Simulation summary

HSE06 on r2SCAN geometries gives an O atom (bonded to 3 Ga; 2.72 Å from the defect) at an O vacancy (charge 0; the missing O was bonded to 1 In, 1 Ga and 1 Zn; nearest metals Zn at 1.6 Å, Ga at 1.9 Å, In at 1.9 Å, Ga at 2.6 Å and Ga at 3.0 Å) in amorphous-phase InGaZnO4 (remark: such values missed their lab check; a learned potential made the glass) a ¹⁷O quadrupolar coupling constant C_Q of 6.35 MHz.

HSE06 on r2SCAN geometries gives an O atom (bonded to 3 In and 1 Ga; 2.45 Å from the defect) at interstitial H (charge +1; as a hydroxyl; nearest metals Zn at 2.5 Å, Ga at 2.5 Å, In at 2.6 Å, Ga at 2.7 Å and In at 2.8 Å) in amorphous 2:1:1 indium-gallium-zinc oxide (remark: such values missed their lab check; a learned potential made the glass) a ¹⁷O quadrupolar coupling constant C_Q of -2.69 MHz.

r2SCAN gives an O atom (bonded to 3 In; 3.51 Å from the defect) at interstitial H (charge -1; as a hydroxyl; nearest metals In at 2.6 Å, Ga at 2.7 Å, In at 2.7 Å, In at 2.7 Å and In at 2.8 Å) in amorphous 10:1:1 indium-gallium-zinc oxide (remark: such values missed their lab check; a learned potential made the glass; it may ionize in a larger cell; metals trap two of the electrons, and in HSE06 such forms are almost never as stable as charge +1) a ¹⁷O quadrupolar coupling constant C_Q of 4.95 MHz and an EFG asymmetry parameter η of 0.54.